Computed values

optB88-vdW run on AuIn2 (Fm-3m), neutral Au vacancy, cell size N_atoms = 24 finished: density of states within about 0.4 eV of the Fermi level = 0.355 states/eV per atom
PET-OMat-S (machine-learned potential) run on KLaTi2O6 (P4/mmm), neutral La vacancy, 40-atom cell, from the pure elements finished: formation energy = 12.13 eV
DFT (PBE) run on GeSi5(100) (Imm2), 5.8 Å film with H-terminated surfaces finished: ionization potential = 4.70 eV
DFT (r2SCAN) run on ordered Zr0.25Ti0.75O2 (Cm), neutral Zr vacancy, cell size N_atoms = 48 (remark: doubtful) finished: net spin moment of the cell = 2 μB